Computed values

1. Na<sub>2</sub>BiIO<sub>6</sub> (P2<sub>1</sub>/c, #14): DFT (r2SCAN) hole mass (along b) 1.1 m_e, hole mass (at 6° from a) 1.6 m_e, hole mass (at 6° from the normal to the ab plane) 3.1 m_e
2. lead-tin yellow type I (Pb<sub>2</sub>SnO<sub>4</sub>) (P4<sub>2</sub>/mbc, #135): DFT (r2SCAN) hole mass (in the ab plane) 2.2 m_e, hole mass (along c) 1.7 m_e
3. C<sub>11</sub>H<sub>11</sub>N<sub>3</sub>O<sub>2</sub> (P-1, #2): r²SCAN+rVV10 hole mass (at 7° from [110]) 1.6 m_e, hole mass (at 12° from [101]) 5.7 m_e, hole mass (at 20° from [1−1−1]) 9.2 m_e
4. Rb<sub>3</sub>AuH<sub>4</sub> (Pmmn, #59): DFT (r2SCAN) hole mass (along a) 0.83 m_e, hole mass (along c) 2.7 m_e, hole mass (along b) 2.9 m_e